{"compound": "alpha-quartz silicon(IV) oxide", "system": "complex of an interstitial hydrogen atom and silicon-site phosphorus (H(i)–P(Si)), charge +1, spin 1/2, about C1 symmetry, nucleus: O with 1 P at 1.51 Å and 1 Si at 1.65 Å, 1.51 Å from the atom with the most spin", "method": "PBEsol on HSE06 geometries", "remark": "this charge is never the stable one", "isotropic ¹⁷O hyperfine coupling a [MHz]": -54.9, "axial ¹⁷O hyperfine coupling b (A∥ = a + 2b) [MHz]": -18.4, "quadrupole coupling eQVzz/h of ¹⁷O [MHz]": -7.02, "net spin on the atom (in its Voronoi cell) [electrons]": 0.105}